First-principles data

compound; space group; case; theory; remark; result
Cu₂CdGe₃S₈; R3̄m, rhombohedral; S-site vacancy (V_S); a hydrogen-like model (on r2SCAN's band mass); a hydrogen-like estimate; "distance of the anion vacancy's deepest level from a band edge, by HSE06 0.04 eV; defect's donor level by HSE06, below the conduction-band bottom 0.01 eV"
Li₄MgZn₃N₄; P4̄3m, cubic; N-site vacancy (V_N); the study of a defect in HSE06 (with r2SCAN's lattice and size correction); -; distance of the anion vacancy's deepest level from a band edge, by HSE06 0.42 eV
LiMgCd3InO6; Fdd2; O vacancy; the study of a defect in HSE06 (with r2SCAN's lattice and size correction); -; "distance of the anion vacancy's deepest level from a band edge, by HSE06 0.31 eV; defect's donor level by HSE06, below the conduction-band bottom 0.20 eV"
BiAsS₃; P2₁/c, monoclinic; S-site vacancy (V_S); the study of a defect in HSE06 (with r2SCAN+rVV10's lattice and size correction); -; distance of the anion vacancy's deepest level from a band edge, by HSE06 0.90 eV